Calculated properties

According to revTPSS, SrScSn2Si2 in Amm2 (-1.5% biaxial strain in the (001) plane, other dimensions held) has a density of states within about 0.2 eV of the Fermi energy of 0.424 states/eV per atom.
At the SCAN level, ZrN in P63/mmc shows a density of states within about 0.2 eV of the Fermi energy of 0.261 states/eV per atom.
At the PW91 level, rutile CrO$_2$ (initial symmetry Pnnm) shows a density of states within about 0.2 eV of the Fermi energy of 0.212 states/eV per atom, a spin polarisation of the electronic states near the Fermi level of 100 % and a largest atomic spin magnetic moment of 2.026 Bohr magnetons.
According to LDA, SrFeSO$_2$ in P4/mmm has a density of states within about 0.2 eV of the Fermi energy of 0.384 states/eV per atom, a spin polarisation of the electronic states near the Fermi level of -45.89 % and a largest atomic spin magnetic moment of 2.634 Bohr magnetons.
According to optB88-vdW, ordered Nb$_{0.4}$Ta$_{0.6}$ in I4/mmm (cell parameters taken from Nb$_2$W$_3$) has a density of states within about 0.2 eV of the Fermi energy of 1.321 states/eV per atom.
At the LDA level, FeNiSi$_2$ in Pmn2$_1$ (remark: doubtful) shows a density of states within about 0.2 eV of the Fermi energy of 0.168 states/eV per atom.
According to r2SCAN, LaFeSi in P4/nmm (under uniaxial strain of -4.5% in the [001] direction, other dimensions fixed) has a density of states within about 0.2 eV of the Fermi energy of 0.875 states/eV per atom, an E$_{strain}$ of 7.044 meV per atom and a uniaxial stress (tension positive) of -2.818 GPa.
According to RPBE, Ga4NP2As in Amm2 (at 8 GPa) has a density of states within about 0.2 eV of the Fermi energy of 0.073 states/eV per atom.
At the revTPSS level, WMo3 in P4/mmm (+1.5% biaxial strain in the (001) plane) shows a density of states within about 0.2 eV of the Fermi energy of 0.547 states/eV per atom and a Fermi velocity averaged over the Fermi surface of 4.860 10⁵ m/s.
According to PW91, A15 Cr$_3$Ge has a density of states within about 0.2 eV of the Fermi energy of 0.744 states/eV per atom.
According to PBE, TaGe in F$\bar{4}$3m has a density of states within about 0.2 eV of the Fermi energy of 0.845 states/eV per atom and a Fermi velocity averaged over the Fermi surface of 3.695 10⁵ m/s.
According to r2SCAN+rVV10, W$_2$As$_3$ in C2/m (-0.8% [100] uniaxial strain) has a density of states within about 0.2 eV of the Fermi energy of 0.339 states/eV per atom.
At the rVV10 level, a sheet of ScInNb2S4Se4 shows a density of states within about 0.2 eV of the Fermi energy of 0.187 states/eV per atom.
According to PBE, ZrPtPd$_2$Si$_4$ in Pm (under 8 GPa pressure) has a density of states within about 0.2 eV of the Fermi energy of 0.298 states/eV per atom.
According to PBEsol, Co$_3$Ag$_3$Sb$_2$ in P4mm has a density of states within about 0.2 eV of the Fermi energy of 0.995 states/eV per atom, a spin polarisation of the electronic states near the Fermi level of -53.87 % and a largest atomic spin magnetic moment of 1.597 Bohr magnetons.
At the optB86b-vdW level, LiCu$_4$PAs$_2$ in P4/mmm (under 8 GPa pressure) shows a density of states within about 0.2 eV of the Fermi energy of 0.338 states/eV per atom.